At the GGA-PBEsol level, In2Ga2AsSb3 (#166) (-1.5% uniaxial strain parallel to [0001]) shows a strain energy per atom of 0.455 meV atom⁻¹ and a uniaxial stress (tension positive) of -0.412 GPa.